First-principles data

silicon pyrophosphate (SiP<sub>2</sub>O<sub>7</sub>) (P2<sub>1</sub>/c) / DFT (r2SCAN) / low-frequency dielectric constant 8
TlBaBr<sub>3</sub> (R-3) / r²SCAN+rVV10 / net spin moment 0.0 Bohr magnetons per atom
Li<sub>3</sub>HgCd<sub>2</sub>Sb<sub>3</sub> (I-4m2) / hybrid DFT (HSE06) / calculated band gap E<sub>g</sub> 0.4 eV
KLiO (P4/nmm) / hybrid DFT (HSE06) / calculated direct gap E<sub>g</sub>^dir 3.31 eV
Sb<sub>2</sub>Si<sub>3</sub>O<sub>9</sub> (P6<sub>3</sub>/m) / hybrid DFT (HSE06) / calculated direct gap E<sub>g</sub>^dir 5.76 eV
KMgBO<sub>3</sub> (C2/m) / r²SCAN+rVV10 / formation energy per atom -2.6 eV per atom
Sr<sub>2</sub>As (R-3m) / DFT (r2SCAN) / formation energy per atom -1.1 eV per atom
calcium (Ca) (P6<sub>3</sub>/mmc) / DFT (r2SCAN) / electron-phonon resistivity at 300 K 10 μΩ·cm; vs experiment: Ca (Fm-3m): resistivity 3.42 μΩ cm (under normal conditions)
orthorhombic LaGaO3 (Pnma) / DFT (r2SCAN) / ion-clamped dielectric constant (r²SCAN) 4.63
KScS<sub>2</sub> (R-3m) / DFT (r2SCAN) / high-frequency dielectric constant 5.11 / lowest Γ-point optical vibrational wavenumber 118 1/cm / maximum zone-center phonon frequency with LO-TO splitting 375 1/cm
indium borate (InBO<sub>3</sub>) (Pnnm) / G₀W₀@r²SCAN (with r²SCAN's spin-orbit coupling added) / calculated G0W0+SOC direct band gap 5.53 eV / lowest direct bandgap relative to the fundamental bandgap (one-shot GW with spin-orbit interaction) 0.05 eV
LaTiTaO<sub>6</sub> (Pna2<sub>1</sub>) / DFT (r2SCAN) / formation energy per atom -3.5 eV per atom
indium antimonate (InSbO<sub>4</sub>) (P2/c) / DFT (r2SCAN) / volume 12 A^3/atom
thallium hexachlorostannate (Tl<sub>2</sub>SnCl<sub>6</sub>) (Fm-3m) / hybrid DFT (HSE06) / calculated direct gap E<sub>g</sub>^dir 3.69 eV / calculated band gap with SOC 3.46 eV
Ba<sub>4</sub>MgAg<sub>2</sub>Pb (I4/mmm) / DFT (r2SCAN) / volume 38 A^3/atom
Li<sub>2</sub>PdSi (F-43m) / DFT (PBE) / net spin moment 0.0 Bohr magnetons per atom